DFT results

Crystal; Case; Theory; Remark; Result
3-atom Ru cluster on clean Si(100), p(2×2) asymmetric-dimer reconstruction; lowest-energy structure found, surface reactions included; rev-vdW-DF2; "the same calculation in r2SCAN+rVV10 missed its lab check; an atom lies within the surface; it reacts with the surface, and a lower structure may well be missing"; "binding energy per atom against isolated adatoms (positive if bound) 1.53 eV; energy per atom relative to the bulk metal 0.24 eV; binding energy per atom against free atoms (positive if bound) 6.92 eV"
Ru_4 on the (101) face of α-cristobalite SiO2, single silanol number 4.9 OH/nm²; putative global minimum, unreacted with the surface; rev-vdW-DF2; "the same calculation in r2SCAN+rVV10 missed its lab check; may include a change of the surface itself; rests on an intact structure that is metastable against reacting with the surface"; "binding energy per atom against isolated adatoms (positive if bound) 2.78 eV; energy to detach one atom as an isolated adatom 4.43 eV"
Rh_5 on θ-TaN(0001) terminated by 1 ML NH at the next N sites; putative global minimum, unreacted with the surface; r2SCAN+rVV10; "this method missed its lab check; the program warned about an electronic state; the slab's magnetism may be an artefact; an idealized termination"; "binding energy per atom against isolated adatoms (positive if bound) 1.41 eV; energy per atom relative to the bulk metal 2.56 eV; binding energy per atom against free atoms (positive if bound) 3.23 eV"
Ag cluster with 6 atoms on Ir(111); putative global minimum, unreacted with the surface; DFT-PBEsol; the same calculation in r2SCAN+rVV10 missed its lab check; "binding energy per atom against isolated adatoms (positive if bound) 0.18 eV; energy to detach one atom as an isolated adatom 0.28 eV; energy per atom relative to the bulk metal 0.04 eV; binding energy per atom against free atoms (positive if bound) 3.05 eV; energy to split into adsorbed clusters of 4 and 2 atoms 0.45 eV; energy to split into adsorbed clusters of 3 and 3 atoms 0.40 eV"
3-atom Mo cluster on TiN(111) capped by 1 ML O occupying the N sites of the following layer; putative global minimum, unreacted with the surface; DFT-PBEsol; "the same calculation in r2SCAN+rVV10 missed its lab check; an idealized termination"; "binding energy per atom against isolated adatoms (positive if bound) 0.16 eV; energy to detach one atom as an isolated adatom 0.92 eV; energy per atom relative to the bulk metal 2.97 eV; binding energy per atom against free atoms (positive if bound) 4.15 eV"
a 2-atom Ir cluster on Rh(111); lowest form found, unreacted with the surface; DFT-PBEsol; the same calculation in r2SCAN+rVV10 missed its lab check; "binding energy per atom against isolated adatoms (positive if bound) 0.54 eV; energy to detach one atom as an isolated adatom 1.08 eV; energy per atom relative to the bulk metal 1.98 eV; binding energy per atom against free atoms (positive if bound) 6.40 eV"
cluster of 3 Ir atoms on the clean β-Mo2N(001) surface; putative global minimum, unreacted with the surface; DFT-PBEsol; "the same calculation in r2SCAN+rVV10 missed its lab check; rests on an intact structure that is metastable against reacting with the surface"; "binding energy per atom against isolated adatoms (positive if bound) 0.01 eV; energy to detach one atom as an isolated adatom 0.70 eV; energy per atom relative to the bulk metal 1.15 eV; binding energy per atom against free atoms (positive if bound) 7.22 eV"
supported Al_4 cluster on bare MgO(100); putative global minimum, unreacted with the surface; HSE06+D3(BJ)//r2SCAN+rVV10; the same calculation in r2SCAN+rVV10 missed its lab check; "binding energy per atom against isolated adatoms (positive if bound) 1.19 eV; binding energy per atom against free atoms (positive if bound) 2.70 eV; energy to split into adsorbed clusters of 2 and 2 atoms 2.13 eV"
supported Rh_2 cluster on bare GaAs(110); lowest-energy structure found, surface reactions included; HSE06+D3(BJ)//r2SCAN+rVV10; "the same calculation in r2SCAN+rVV10 missed its lab check; an atom lies within the surface; it reacts with the surface, and a lower structure may well be missing"; "binding energy per atom against isolated adatoms (positive if bound) 0.09 eV; binding energy per atom against free atoms (positive if bound) 4.27 eV"
5-atom Mo cluster on β-Si3N4(10-10) with 4.5 NH2 and 4.5 NH per nm²; putative global minimum, unreacted with the surface; r2SCAN+rVV10; "this method missed its lab check; may include a change of the surface itself; rests on an intact structure that is metastable against reacting with the surface"; "binding energy per atom against isolated adatoms (positive if bound) 2.38 eV; energy to detach one atom as an isolated adatom 3.49 eV"
Mo_6 on clean α-MoO3(010); putative global minimum, unreacted with the surface; rev-vdW-DF2; "the same calculation in r2SCAN+rVV10 missed its lab check; an atom lies within the surface; a larger cell may hold a lower, longer shape; a cluster reacted with the surface in this method; the flat form isn't level"; "binding energy per atom against isolated adatoms (positive if bound) 0.23 eV; energy to detach one atom as an isolated adatom -0.37 eV; energy per atom relative to the bulk metal 1.10 eV; binding energy per atom against free atoms (positive if bound) 5.66 eV; energy to split into adsorbed clusters of 4 and 2 atoms -1.28 eV; energy to split into adsorbed clusters of 3 and 3 atoms -0.93 eV"
Pt_2 on clean α-Al2O3(0001); putative global minimum, unreacted with the surface; r2SCAN+rVV10; "this method missed its lab check; the flat form isn't level"; "binding energy per atom against isolated adatoms (positive if bound) 0.99 eV; energy to detach one atom as an isolated adatom 1.97 eV; energy per atom relative to the bulk metal 2.68 eV; binding energy per atom against free atoms (positive if bound) 3.43 eV"
Cu cluster with 6 atoms on Al(111); putative global minimum, unreacted with the surface; DFT-PBEsol; the same calculation in r2SCAN+rVV10 missed its lab check; "binding energy per atom against isolated adatoms (positive if bound) 0.53 eV; energy to detach one atom as an isolated adatom 0.70 eV; energy per atom relative to the bulk metal 0.39 eV; binding energy per atom against free atoms (positive if bound) 3.69 eV; energy to split into adsorbed clusters of 4 and 2 atoms 0.93 eV; energy to split into adsorbed clusters of 3 and 3 atoms 0.83 eV"
Nb_2 cluster supported on a MoS2 monolayer; putative global minimum, unreacted with the surface; r2SCAN+rVV10; this method missed its lab check; "binding energy per atom against isolated adatoms (positive if bound) 0.90 eV; energy to detach one atom as an isolated adatom 1.80 eV; energy per atom relative to the bulk metal 3.23 eV; binding energy per atom against free atoms (positive if bound) 3.53 eV"
Cu_4 cluster supported on a MoTe2 monolayer; putative global minimum, unreacted with the surface; r2SCAN+rVV10; this method missed its lab check; "binding energy per atom against isolated adatoms (positive if bound) 0.61 eV; energy to detach one atom as an isolated adatom 1.00 eV; energy per atom relative to the bulk metal 1.77 eV; binding energy per atom against free atoms (positive if bound) 2.37 eV; energy to split into adsorbed clusters of 2 and 2 atoms 1.37 eV"
supported Ru_2 cluster on bare TaC(100); putative global minimum, unreacted with the surface; RPBE; the same calculation in r2SCAN+rVV10 missed its lab check; "binding energy per atom against isolated adatoms (positive if bound) 0.40 eV; energy to detach one atom as an isolated adatom 0.80 eV; energy per atom relative to the bulk metal 1.35 eV; binding energy per atom against free atoms (positive if bound) 4.62 eV"
3-atom gold nucleus on the clean monoclinic HfO2(-111) surface; putative global minimum, unreacted with the surface; r2SCAN+rVV10; this method missed its lab check; "binding energy per atom against isolated adatoms (positive if bound) 0.90 eV; energy to detach one atom as an isolated adatom 0.60 eV; energy per atom relative to the bulk metal 1.43 eV; binding energy per atom against free atoms (positive if bound) 2.39 eV"
Ta cluster with 6 atoms on Ti(0001); putative global minimum, unreacted with the surface; RPBE; "the same calculation in r2SCAN+rVV10 missed its lab check; the slab's magnetism may be an artefact"; "binding energy per atom against isolated adatoms (positive if bound) 1.13 eV; energy to detach one atom as an isolated adatom 1.41 eV; energy per atom relative to the bulk metal 0.82 eV; binding energy per atom against free atoms (positive if bound) 6.65 eV; energy to split into adsorbed clusters of 4 and 2 atoms 1.76 eV; energy to split into adsorbed clusters of 3 and 3 atoms 0.84 eV"
5-atom Cu cluster on bare Si0.5Ge0.5(100), with buckled dimers (p(2×2)); putative global minimum, unreacted with the surface; rev-vdW-DF2; "the same calculation in r2SCAN+rVV10 missed its lab check; an atom lies within the surface; rests on an intact structure that is metastable against reacting with the surface"; "binding energy per atom against isolated adatoms (positive if bound) 0.55 eV; energy to detach one atom as an isolated adatom 0.49 eV; energy per atom relative to the bulk metal 0.58 eV; binding energy per atom against free atoms (positive if bound) 3.02 eV; energy to split into adsorbed clusters of 3 and 2 atoms 0.48 eV"
Co cluster with 6 atoms on Ag(111); putative global minimum, unreacted with the surface; r2SCAN+rVV10; this method missed its lab check; "binding energy per atom against isolated adatoms (positive if bound) 0.77 eV; energy to detach one atom as an isolated adatom 1.16 eV; binding energy per atom against free atoms (positive if bound) 3.37 eV; energy to split into adsorbed clusters of 4 and 2 atoms 1.75 eV; energy to split into adsorbed clusters of 3 and 3 atoms 1.85 eV"
a 6-atom Au cluster on monolayer WSe2; lowest form found, unreacted with the surface; r2SCAN+rVV10; this method missed its lab check; "binding energy per atom against isolated adatoms (positive if bound) 1.52 eV; energy per atom relative to the bulk metal 1.34 eV; binding energy per atom against free atoms (positive if bound) 2.47 eV; energy to split into adsorbed clusters of 4 and 2 atoms 1.87 eV; energy to split into adsorbed clusters of 3 and 3 atoms 2.83 eV"
Rh 3-atom cluster on dimerized Ge(100)-(2×1) carrying a single H on every dimer atom; lowest-energy structure found, surface reactions included; rev-vdW-DF2; "the same calculation in r2SCAN+rVV10 missed its lab check; it reacts with the surface, and a lower structure may well be missing"; "binding energy per atom against isolated adatoms (positive if bound) 0.96 eV; energy per atom relative to the bulk metal 0.54 eV; binding energy per atom against free atoms (positive if bound) 5.57 eV"
Al cluster with 5 atoms on Cu(100); putative global minimum, unreacted with the surface; r2SCAN+rVV10; "this method missed its lab check; a larger cell may hold a lower, longer shape"; "binding energy per atom against isolated adatoms (positive if bound) 0.22 eV; energy to detach one atom as an isolated adatom 0.17 eV; energy per atom relative to the bulk metal -0.27 eV; binding energy per atom against free atoms (positive if bound) 4.00 eV; energy to split into adsorbed clusters of 3 and 2 atoms 0.54 eV"
a 4-atom Mo cluster on bare TiC(100); lowest form found, unreacted with the surface; DFT-PBEsol; the same calculation in r2SCAN+rVV10 missed its lab check; "binding energy per atom against isolated adatoms (positive if bound) 1.23 eV; energy per atom relative to the bulk metal 1.45 eV; binding energy per atom against free atoms (positive if bound) 5.67 eV; energy to split into adsorbed clusters of 2 and 2 atoms 3.04 eV"
Ir_n (n = 4) on bare rutile-phase TiO2(110); putative global minimum, unreacted with the surface; DFT-PBEsol; "the same calculation in r2SCAN+rVV10 missed its lab check; depends on the slab's thickness"; "binding energy per atom against isolated adatoms (positive if bound) 2.27 eV; energy to detach one atom as an isolated adatom 3.28 eV; energy per atom relative to the bulk metal 2.85 eV; binding energy per atom against free atoms (positive if bound) 5.53 eV; energy to split into adsorbed clusters of 2 and 2 atoms 3.22 eV"
supported Ni_5 cluster on bare AlN(10-10); putative global minimum, unreacted with the surface; DFT-PBEsol; the same calculation in r2SCAN+rVV10 missed its lab check; "binding energy per atom against isolated adatoms (positive if bound) 0.92 eV; energy to detach one atom as an isolated adatom 1.28 eV; energy per atom relative to the bulk metal 1.20 eV; binding energy per atom against free atoms (positive if bound) 4.26 eV; energy to split into adsorbed clusters of 3 and 2 atoms 1.22 eV"
supported Ir_4 cluster on bare RuAl(110); putative global minimum, unreacted with the surface; DFT-PBEsol; "the same calculation in r2SCAN+rVV10 missed its lab check; a larger cell may hold a lower, longer shape"; "binding energy per atom against isolated adatoms (positive if bound) 0.52 eV; energy to detach one atom as an isolated adatom 0.70 eV; energy per atom relative to the bulk metal 0.97 eV; binding energy per atom against free atoms (positive if bound) 7.41 eV; energy to split into adsorbed clusters of 2 and 2 atoms 0.54 eV"
Ru_6/Gr; putative global minimum, unreacted with the surface; DFT-PBEsol; the same calculation in r2SCAN+rVV10 missed its lab check; "binding energy per atom against isolated adatoms (positive if bound) 2.30 eV; energy per atom relative to the bulk metal 3.14 eV; binding energy per atom against free atoms (positive if bound) 4.63 eV; energy to split into adsorbed clusters of 4 and 2 atoms 5.10 eV; energy to split into adsorbed clusters of 3 and 3 atoms 4.85 eV"